Calculated properties

## monoclinic ZrO2 (P21/c), interstitial O next to interstitial O, charge +1, spin 1/2, about C1 symmetry, nucleus: Zr with 8 O at 2.10 to 2.28 Å, 2.22 Å from the atom with the most spin
DD-PBE0 on HSE06 geometries results
remark: the sign means little, as η is near 1
C_Q(⁹¹Zr): -31.3 MHz

## HfZrO4 (Pc), vacancy of Hf next to a vacancy of O, polar orthorhombic phase, Hf and Zr in alternate (001) planes, charge -1, spin 1/2, on the O site with 2 Hf and 1 Zr at a mean 2.11 Å, about C1 symmetry, nucleus: Zr with 7 O at 2.10 to 2.25 Å, 2.1 Å from the atom with the most spin
PBEsol on HSE06 geometries results
remark: this charge is never the stable one
C_Q(⁹¹Zr): -29.1 MHz
atomic spin population (Voronoi partitioning): -0.004 electrons